According to ωB97M-V/SMD//B3LYP-D4 with no outer waters, [Ni(C<sub>2</sub>O<sub>4</sub>)(OH)(H<sub>2</sub>O)<sub>3</sub>]− in water (octahedral, triplet, ligand bound by 2 carboxyl O; ligand, in any protonation state: oxalate) has a minimum Wiberg bond order between Ni and a carboxyl O of the ligand of 0.17, a greatest Wiberg BO of any Ni–O(carboxy) bond of 0.18, a Wiberg index W_Ni–OH of 0.27, a lowest Ni–O(H2O) WBI of 0.13 and a largest Ni–water Wiberg bond order of 0.14.
According to HSE06-D3(BJ)//r2SCAN+rVV10, the etch step (*Ge)2(*SiH)GeF + HF(g) → (*Ge)(*SiH)GeF2 + *GeH (HF breaking the Ge-Ge back bond) on H-terminated Si<sub>0.5</sub>Ge<sub>0.5</sub>(100)-(2×1) surface with one H per dimer atom (1.22 nm² cell) (remark: not checked against measurements; one random arrangement of the alloy) has an adsorption energy of the reactant in the initial state, negative when bound of -0.48 eV and a reaction energy ΔE<sub>r</sub> from the isolated reactants to the product of 0.16 eV.
According to RPBE//rev-vdW-DF2, the (100) surface of Mo5Si3 [I4/mcm] (outer planes as cut: Mo2/Si2/Mo2/Mo2Si2 at depths of 0.0/0.6/1.4/2.2 Å, axes: 9.7 × 9.7 × 4.9 Å) (remark: not checked against measurements) has a specific surface energy of 2.59 J/m^2.
According to r2SCAN+rVV10, the band of the rock of CH2 bonded to C and Zn (one mode per cell) at the reacting site after the step O-H* + ZnEt2 → O-ZnEt* + C2H6 on hydroxylated m-HfO<sub>2</sub>(-111) with 2.3 terminal and 2.3 bridging OH groups per nm² (1.3 nm² cell) (remark: the product may have lower forms) has a relative contribution of the named vibration to the band of 58 %.
At the DFT-HSE06 level, substitutional As on the Si site adjacent to H in an interstitial position (As<sub>Si</sub>–H<sub>i</sub>) in 4H-CSi [No. 186] (4H polytype, charge +1, spin 1/2, on the quasi-cubic site of Si, about Cs symmetry, nucleus: C with 3 Si at 1.89 to 1.90 Å and 1 As at 1.92 Å, 1.92 Å from the atom with the most spin) (remark: this charge is never the stable one) shows an A(¹³C) principal value (smallest in magnitude) of 12.2 MHz, a ¹³C hyperfine principal value A<sub>2</sub> (intermediate in magnitude) of 12.3 MHz, a largest-magnitude principal value of the ¹³C hyperfine tensor of 34.9 MHz and a core polarisation term of the ¹³C isotropic HFCC of -7.30 MHz.
At the LAK on r2SCAN geometries level, an O atom (bonded to 2 In, 1 Ga and 1 Zn; 3.81 Å from the defect) at interstitial H (charge -1; as a hydroxyl; nearest metals Ga at 2.3 Å, Ga at 2.4 Å, Ga at 2.7 Å, Zn at 2.7 Å and Zn at 2.7 Å) in amorphous InGaZnO4 (remark: such values missed their lab check; a learned potential made the glass; the structure isn't a minimum in HSE06; it may ionize in a larger cell; metals trap two of the electrons, and in HSE06 such forms are almost never as stable as charge +1; includes a lasting rearrangement of the glass) shows a ¹⁷O quadrupole coupling constant (C_Q) of -3.08 MHz.
At the TASK level, a C dangling bond (backed by three Si, a C adatom over a second-layer C) near the interface of SiO2 on the polar faces of 4H-SiC (model 2) (0.4 Å into the amorphous SiO2 from interface 1, the Si face, (0001), of 4H-SiC against SiO2) (remark: one site in one model; shallow levels aren't counted) shows a stable charge state q at E<sub>F</sub> = E<sub>V</sub> (4H-SiC) of 1 e and a q at E<sub>F</sub> = E<sub>CBM</sub> (4H-SiC) of 0.00 e.
According to LAK on r2SCAN geometries, a Zn atom (bonded to 4 O; 2.60 Å from the defect) at interstitial H (charge +1; as a hydroxyl; nearest metals Ga at 2.4 Å, In at 2.5 Å, Ga at 2.5 Å, Zn at 2.6 Å and Ga at 2.9 Å) in amorphous InGaZnO_x (In/Ga/Zn molar ratio 2/2/1) (remark: such values missed their lab check; a learned potential made the glass) has a ⁶⁷Zn quadrupolar coupling constant C_Q of 15.2 MHz.
According to r2SCAN+rVV10, the reaction [CH3O3S]* + Ru(tmm)(CO)3 → [CH3O3S]Ru(tmm)(CO)2* + CO (Ru(tmm)(CO)3 = tricarbonyl(trimethylenemethane)ruthenium) at a full inhibitor layer of methanesulfonic acid (bound by MeSO3H → CH3SO3* + ½ H2; 5.4 per nm²) on bare Cu(111) slab (1.48 nm² cell) (remark: an unconfirmed saddle; the reference layer relaxed to a lower form) has a d<sub>TS</sub>(Ru–O), reacting atoms of 2.94 angstrom and a d<sub>TS</sub>(Ru–C), reacting atoms of 2.86 angstrom.
At the r2SCAN+rVV10 level, the reaction Si-O + NH3 → Si-NH2 + H-O of one molecule with one Si-O bond in amorphous organosilicate dielectric (SiCOH) averaging 0.33 methyl groups per silicon atom (simulated as Si<sub>30</sub>C<sub>10</sub>O<sub>55</sub>H<sub>30</sub>) (mean over 3 typical bonds) (remark: this method missed its lab check on reaction energies; the glass is a bond-switching model) shows a ΔE<sub>r</sub> with respect to the isolated gas molecule and the empty glass host (exothermic if < 0) of 1.03 eV.
At the r2SCAN+rVV10 level, the band of the rock of CH3 bonded to N (mixed with the antisymmetric deformation of CH3 bonded to N; the highest in wavenumber of 3 such; 3 modes per cell) at the reacting site after the step Ge-H* + Hf(NMe2)4 → Ge-Hf(NMe2)3* + HNMe2 on H-terminated Ge(100)-(2×1) (one H per dimer atom) (1.3 nm² cell) (remark: the product may have lower forms) shows a mean harmonic wavenumber weighted by IR intensity of 1284 cm-1.
At the r2SCAN-D4/SMD//B3LYP-D4 level, aqueous-phase scission of the silicon–oxygen bond in Si(OSiH<sub>3</sub>)F<sub>2</sub>-OSiH<sub>3</sub> (a molecular model for SiO<sub>2</sub>) by HF (1 further explicit water, etchant at 1 mol/L, associative path) (remark: this method missed its lab check; the change with temperature is unreliable) shows a log10 of the reaction rate per bond in 1/s from the Eyring equation at 80 °C with 1 M etchant of 4.9.
At the transition-state theory on rev-vdW-DF2//r2SCAN+rVV10 (no better than guessing on published processes) level, the initial uptake of Mo(CO)6 after the inhibitor pivalic acid (100 Pa; a layer with a one-molecule gap in each cell wherever it stays) on bare molybdenum(110) versus amorphous SiO<sub>2</sub>, OH coverage 4.1 nm⁻² (precursor at 10 Pa) (remark: this method missed its lab check on sticking probabilities; first steps on ideal surfaces, not a film's selectivity; one patch of a glass that a learned potential made; the slab has a lower form; this approach missed its lab check on selectivity; uptake on Mo(110) is rough; uptake on SiO2 may be too high) shows a log10 of the Mo(110)/SiO<sub>2</sub> uptake rate ratio at 150 °C of 14.0.
At the DFT-r2SCAN level, a Si vacancy adjacent to H in an interstitial position (V<sub>Si</sub>–H<sub>i</sub>) in Si (charge -1, C3v symmetry, local vibrational mode: the highest of 2, mainly a stretch of Si-H) (remark: the ground state's spin is unsure) shows a KE(defect H)/KE(mode) of 0.97, a mode KE fraction on one Si (1.48 Å from defect H) of 0.03 and an angle of the mode eigenvector to a ⟨111⟩ axis at the defect's hydrogen atom of 0 °.
According to harmonic transition-state theory on optB88-vdW//rev-vdW-DF2, dissociation of adsorbed Ru(CH<sub>2</sub>CHCH<sub>2</sub>) into Ru* and CH<sub>2</sub>CHCH<sub>2</sub>* on Ru(0001) (remark: the same calculation in rev-vdW-DF2 missed its lab check on barriers) has a log10 k<sub>fwd</sub> (s⁻¹) at 200 °C of 6.8, a log10 k<sub>fwd</sub> (s⁻¹) at 300 °C of 7.6, a log10 k<sub>fwd</sub> (s⁻¹) at 400 °C of 8.2 and a 300 °C reverse rate constant per site at unit coverages, log10(k/s⁻¹) of 8.6.
At the scalar-relativistic r2SCAN level, the isolated neutral Na–Re diatomic system (lowest electronic state found, relative to the separate atoms) (remark: not checked against measurements) shows a pair potential V(r) at r = 0.6 Å of 654.8 eV, a pair potential V(r) at r = 0.7 Å of 376.6 eV and a pair potential V(r) at r = 0.8 Å of 231.2 eV.
At the DFT-r2SCAN level, Ga-doped polar orthorhombic ZrO<sub>2</sub> (Pca2₁) with Ga on 12.5% of cation sites and charge-compensating vacancies on 3.12% of O sites ((111) film at +2% biaxial strain, one quasi-random Zr28Ga4O62 cell) (remark: not checked against measurements; the polar phase is strongly distorted) shows an orientationally averaged static dielectric constant, clamped cell of 29.6, an out-of-plane static relative permittivity of the film, strain-clamped of 28.5, a direction-averaged optical permittivity of 4.82, an ε<sub>a</sub> at fixed strain (static, long axis) of 20.4, a static relative permittivity ε<sub>r</sub> along the b axis at constant strain of 31.7 and an ε<sub>33</sub>^S (static, polar axis c) of 36.7.
At the optB88-vdW//rev-vdW-DF2 level, Al(CH<sub>3</sub>)Br<sub>2</sub>* dissociation into AlBr<sub>2</sub>* and CH<sub>3</sub>* on the Al/Sc-terminated Al<sub>3</sub>Sc(111) surface (remark: the same calculation in rev-vdW-DF2 missed its lab check) shows a barrier height from the adsorbed reactant to the transition state of 0.93 eV and a saddle-point energy with respect to the gaseous reactant of -1.01 eV.
According to HSE06 on r2SCAN geometries, SiGe (F-43m) with Bi on 6.25% of the Ge sites (1.5×10²¹ cm⁻³) (ordered alloy, periodic array of neutral dopants, at the undoped r2SCAN lattice, no spin-orbit coupling) (remark: not checked against measurements) has a penetration of the Fermi level into the rigid conduction band of the undoped host filled with as many electrons of 0.370 eV and an electronic density of states at E<sub>F</sub> from the undoped band structure, rigidly filled with the same number of conduction electrons of 6.8e+21 per eV per cm³.
According to HISS + transition-state theory with a kT/h prefactor, oxygen vacancy (V_O) close to the interface between amorphous SiO<sub>2</sub> and amorphous InGaZnO<sub>4</sub> (model 2) (2.3 Å into the amorphous InGaZnO4 from interface 1, total charge +2, reaction: H in the O vacancy + H on a nearby anion → the vacancy + H2) (remark: one path at one site in one model; an end point may not be fully relaxed; may include a change elsewhere in the stack; the path dips below its start; the reactants have a lower arrangement; no saddle lies above both ends; not checked against measurements) has a common logarithm of the forward rate coefficient in s⁻¹, with zero-point correction, at 125 °C of -3.6 and a common logarithm of the forward rate coefficient in s⁻¹, with zero-point correction, at 400 °C of 3.4.
At the scalar-relativistic LDA level, the isolated neutral He–Cs diatomic system (lowest electronic state found, relative to the separate atoms) (remark: not checked against measurements) shows a pair potential V(r) at r = 2.4 Å of 0.283 eV, a pair potential V(r) at r = 2.6 Å of 0.152 eV, a pair potential V(r) at r = 2.8 Å of 0.091 eV, a pair potential V(r) at r = 3 Å of 0.060 eV, a pair potential V(r) at r = 3.25 Å of 0.039 eV and a pair potential V(r) at r = 3.5 Å of 0.026 eV.
According to DFT-r2SCAN, a free-standing 0.98 nm diameter [110] nanowire of IrAl [Pm-3m] (24 atoms per repeat, as Al12Ir12) has a proportion of bulk bonds up to 3.11 Å long missing from the unrelaxed as-cut structure of 27 % and a proportion of under-coordinated atoms in the unrelaxed, as-cut geometry of 75 %.
According to DFT-HSE06, interstitial hydrogen in amorphous indium zinc oxide (In:Zn = 2:1) (mean over sites) (remark: a learned potential made the glass; not checked against measurements; leaves out levels buried in the valence band, so may be too shallow; some of its traps are shallow in r2SCAN, and may ionise in a larger cell) has a filled Kohn-Sham defect level relative to the conduction band minimum (charge -1, as a hydroxyl beside two trapped electrons) of -0.48 eV.
According to r2SCAN+rVV10//rev-vdW-DF2, solid Ni(C7H14NS2)2 (C7H14NS2 has SMILES CCCCN(CC)C(=S)[S-]) (molecular crystal, space group P21/c, 2 formula units per primitive cell) (remark: the same calculation in rev-vdW-DF2 missed its lab check on differences between like compounds) has an energy of sublimation in the static-lattice approximation of 195.8 kJ mol⁻¹ and a heat of sublimation at 298 K of 192.6 kJ mol⁻¹.
At the B2GP-PLYP-D3(BJ)//ωB97X-D3(BJ) level, the gas-phase dissociative ionization e⁻ + Sn(tBu)(NMe2)2 → Sn(NMe2)2⁺ + tBu + 2 e⁻ (remark: not checked against measurements) shows a thermochemical threshold E<sub>th</sub>(0 K) of 7.60 eV.
According to DFT-r2SCAN, Sn on In's site at the I1 stacking fault on (0001) in InN [P63mc] (charge +1) (remark: not checked against measurements) has a dopant segregation energy at the site closest to the fault plane, taken from the side of the polar fault with the lower dopant energy, negative values meaning segregation is favored of 0.022 eV and a dopant segregation energy at the most favorable site near the fault, taken from the side of the polar fault with the lower dopant energy, negative values meaning segregation is favored of -0.001 eV.
At the harmonic transition-state theory on optB88-vdW//rev-vdW-DF2 level, dissociation of adsorbed SiH<sub>3</sub>Br into SiH<sub>3</sub>* and Br* on Si-terminated NbSi<sub>2</sub>(10-12) (remark: the same calculation in rev-vdW-DF2 missed its lab check on barriers; it probably has a faster way to split) shows a log10 k<sub>fwd</sub> (s⁻¹) at 200 °C of 11.1, a log10 k<sub>fwd</sub> (s⁻¹) at 300 °C of 11.3, a log10 k<sub>fwd</sub> (s⁻¹) at 400 °C of 11.5, a 300 °C reverse rate constant per site at unit coverages, log10(k/s⁻¹) of 4.1 and a base-10 logarithm of the reactive sticking coefficient at 300 °C of 0.0.
According to rev-vdW-DF2 on r2SCAN+rVV10 geometries, the reaction Si-O + H2O → Si-OH + H-O of one molecule with one Si-O bond in amorphous Y2Si2O7 (lowest found in a search over such bonds) (remark: barely checked against measurements; a learned potential made the glass; probably about 0.2 eV too low, to judge by coupled cluster on molecules; the search is unsure in glasses with a metal; the molecule may have easier ways to react; the attacked bond doesn't fully break; includes a lasting rearrangement of the glass; a higher saddle may lie on the way) has a ΔE‡ (relative to the separated gas molecule and glass) of 0.06 eV.
According to r2SCAN-D4//PBE0-D3(BJ), the gas-phase reaction MoF6 → MoF5 + F has a ΔH<sub>r</sub>(T = 298 K) of 406.8 kJ mol⁻¹.
According to r2SCAN-D4//ωB97X-D3(BJ), the gas-phase dissociation AlH(OMe)2 → AlH(OMe) + OCH3 (remark: not checked against measurements) has a D_0 of 4.61 eV.
According to DFT-r2SCAN, substitutional P on the N site (P<sub>N</sub>) in BN [No. 216] (remark: may be far off, from a poor partition) has a Bader charge on P for defect charge state q = +1 of -1.39 e and a Bader charge on P for defect charge state q = 0 of -1.65 e.
At the r2SCAN on r2SCAN+rVV10 geometries level, a freestanding (110)-oriented ZrO<sub>2</sub> thin film 8 cation layers thick, cut from the ferroelectric orthorhombic Pca2_1 phase (polar axis c, with 1 × (O replaced by 2 Cl) on each face per 37 Å² cell) (remark: not checked against measurements) shows a specific surface energy (mean of both faces, relative to the crystal and free HCl and H2O at 0 K) of 0.53 J/m^2, an energy measured from bulk monoclinic (P21/c) and reservoirs of free HCl and H<sub>2</sub>O at 0 K of 202.9 meV per cation, a ΔE<sub>bulk</sub> of the parent phase relative to the m-phase (P21/c) of 50.0 meV per cation, an E<sub>sub</sub> per substitution of 2 Cl for one O on the pristine slab, using HCl and producing H<sub>2</sub>O (negative when energetically favoured) of -2.613 eV and an absolute value of the vacuum-level discontinuity across the film of 0.00 eV.